## non-crystalline In-Zn oxide of metal composition In:Zn = 1:2, In atom (bonded to 6 O; to 5 O without the defect; 3.55 Å from the defect) at an O vacancy (charge 0; the missing O was bonded to 5 Zn; nearest metals Zn at 1.7 Å, Zn at 1.8 Å, Zn at 2.0 Å, Zn at 2.1 Å and Zn at 2.5 Å)
r2SCAN results
remark: such values missed their lab check, which had only other elements; a learned potential made the glass; it may ionize in a larger cell
¹¹⁵In C_Q: 111 MHz
quadrupolar asymmetry: 0.89

## amorphous In-Ga-Zn oxide (In:Ga:Zn = 1:1:2), In atom (bonded to 5 O; 3.31 Å from the defect) at an O vacancy (charge +2; the missing O was bonded to 4 In; nearest metals In at 2.3 Å, In at 2.4 Å, In at 2.4 Å, Zn at 2.8 Å and In at 3.3 Å)
r2SCAN results
remark: such values missed their lab check, which had only other elements; a learned potential made the glass; includes a lasting rearrangement of the glass
¹¹⁵In C_Q: -166 MHz
quadrupolar asymmetry: 0.53

## non-crystalline In–Ga–Zn oxide with [In]:[Ga]:[Zn] = 3:2:1, In atom (bonded to 6 O; 3.81 Å from the defect) at an O vacancy holding two H (charge 0; as two H on metals; the missing O was bonded to 2 In, 1 Ga and 1 Zn; nearest metals Zn at 1.7 Å, Ga at 2.0 Å, In at 2.8 Å, In at 2.8 Å and In at 3.2 Å)
HSE06 on r²SCAN geometries results
remark: such values missed their lab check, which had only other elements; a learned potential made the glass; includes a lasting rearrangement of the glass
¹¹⁵In C_Q: 266 MHz

## non-crystalline In–Ga–Zn oxide with [In]:[Ga]:[Zn] = 10:1:1, In atom (bonded to 6 O; to 7 O without the defect; 2.39 Å from the defect) at an O vacancy (charge +2; the missing O was bonded to 2 In and 1 Ga; nearest metals Ga at 2.1 Å, In at 2.4 Å, In at 2.4 Å, Zn at 2.9 Å and In at 3.5 Å)
r2SCAN results
remark: such values missed their lab check, which had only other elements; a learned potential made the glass; the sign means little, as η is near 1
¹¹⁵In C_Q: -207 MHz
quadrupolar asymmetry: 0.93